| Crystal | Symmetry | Case | Functional | Average DOS within approximately ±0.4 eV of the Fermi level [states/eV per atom] | Spin polarisation near the Fermi level [%] | net spin magnetic moment per cell [μB] | Largest atomic spin magnetic moment [μB] |
|---|---|---|---|---|---|---|---|
| Sc2IrCrO8 | Cmmm | neutral O vacancy (next to 1 Cr and 2 Sc), 24-atom cell | mBEEF | 0.413 | 24.15 | 4.926 | 2.079 |
| FeTa2B2 | P4/mbm | point defect V_B (q = 0), supercell of 30 atoms | DFT-r2SCAN | 0.403 | 21.59 | 9.72 | 1.971 |